V(CO3)2 [C2/c]
functional: r2SCAN+U
average Bader volume per V atom: 6.9 Å³
average Bader volume per C atom: 3.1 Å³
average Bader volume per O atom: 14.9 Å³

AuCoTi3 [Cmcm, no. 63]
functional: r2SCAN
average Bader volume per Ti atom: 11.5 Å³
average Bader volume per Co atom: 17.8 Å³
average Bader volume per Au atom: 25.4 Å³

Ba2MnHfTe5 [Cmc21]
functional: r2SCAN+rVV10
average Bader volume per Ba atom: 28.2 Å³
average Bader volume per Mn atom: 16.3 Å³
average Bader volume per Hf atom: 15.7 Å³
average Bader volume per Te atom: 43.8 Å³

As4HfNi3PdZr2 [Pm, no. 6]
functional: r2SCAN
average Bader volume per Hf atom: 13.8 Å³
average Bader volume per Zr atom: 13.7 Å³
average Bader volume per Ni atom: 13.1 Å³
average Bader volume per Pd atom: 18.9 Å³
average Bader volume per As atom: 20.9 Å³

RaCaCl4 [P2/c]
functional: r2SCAN+rVV10
average Bader volume per Ra atom: 30.2 Å³
average Bader volume per Ca atom: 13.7 Å³
average Bader volume per Cl atom: 34.9 Å³

Y10Ga3Bi3 [P-62m]
functional: r2SCAN
average Bader volume per Y atom: 20.4 Å³
average Bader volume per Ga atom: 37.7 Å³
average Bader volume per Bi atom: 41.7 Å³

Cu2HfTe2S [C2/m]
functional: r2SCAN
average Bader volume per Cu atom: 14.5 Å³
average Bader volume per Hf atom: 14.1 Å³
average Bader volume per Te atom: 34.5 Å³
average Bader volume per S atom: 27.2 Å³

AcClTe [P4/nmm, no. 129]
functional: r2SCAN+rVV10
average Bader volume per Ac atom: 24.8 Å³
average Bader volume per Te atom: 42.7 Å³
average Bader volume per Cl atom: 25.0 Å³